Simulation summary

Calculations on YCuSb<sub>2</sub> in P4/nmm with DFT-r2SCAN yield an ε′(633 nm) of 5.0 and an imaginary part of the dielectric function at 633 nm of 17.
Calculations on Ba2AgZn3Sn4 in P-4m2 with DFT-r2SCAN yield an ε′(633 nm) of 3.6 and an imaginary part of the dielectric function at 633 nm of 19.
Calculations on EuHg2In in Fm-3m with DFT-r2SCAN yield an ε′(633 nm) of -17 and an imaginary part of the dielectric function at 633 nm of 11.
With DFT-r2SCAN, we obtain for BaSrCa<sub>2</sub>In<sub>4</sub> in R-3m an ε′(633 nm) of -9.3 and an imaginary part of the dielectric function at 633 nm of 12.
With DFT-r2SCAN, we obtain for CaAg<sub>6</sub>Au<sub>6</sub> in Immm an ε′(633 nm) of -14 and an imaginary part of the dielectric function at 633 nm of 6.9.
With DFT-r2SCAN, we obtain for Hf<sub>2</sub>MnAu in P4/mmm an ε′(633 nm) of -4.0 and an imaginary part of the dielectric function at 633 nm of 13.
Calculations on CaPtBi in P6<sub>3</sub>mc with DFT-r2SCAN yield an ε′(633 nm) of 3.1 and an imaginary part of the dielectric function at 633 nm of 8.5.
With DFT-r2SCAN, we obtain for La2Co in Pnma an ε′(633 nm) of 6.6 and an imaginary part of the dielectric function at 633 nm of 25.
Calculations on Y<sub>6</sub>Au<sub>5</sub>Ga in Immm with DFT-r2SCAN yield an ε′(633 nm) of -2.1 and an imaginary part of the dielectric function at 633 nm of 10.
Calculations on Ti<sub>2</sub>Ni<sub>2</sub>GeSb in I-42d with DFT-r2SCAN yield an ε′(633 nm) of 22 and an imaginary part of the dielectric function at 633 nm of 17.
With DFT-r2SCAN, we obtain for YSc2Zr3N6 in C2/m an ε′(633 nm) of -4.2 and an imaginary part of the dielectric function at 633 nm of 1.0.
Calculations on Sr2NiPdAl4 in Amm2 with DFT-r2SCAN yield an ε′(633 nm) of -3.4 and an imaginary part of the dielectric function at 633 nm of 9.0.
With DFT-r2SCAN, we obtain for Mg<sub>7</sub>Zn<sub>2</sub>In<sub>2</sub> in C2/m an ε′(633 nm) of -34 and an imaginary part of the dielectric function at 633 nm of 19.
Calculations on Y2Ni6B in R-3m with DFT-r2SCAN yield an ε′(633 nm) of 2.2 and an imaginary part of the dielectric function at 633 nm of 28.
Calculations on TiCu<sub>3</sub>Au<sub>4</sub> in Pmma with DFT-r2SCAN yield an ε′(633 nm) of 0.03 and an imaginary part of the dielectric function at 633 nm of 25.
Calculations on Ni<sub>3</sub>CuGa<sub>2</sub> in P-3m1 with DFT-r2SCAN yield an ε′(633 nm) of -4.9 and an imaginary part of the dielectric function at 633 nm of 12.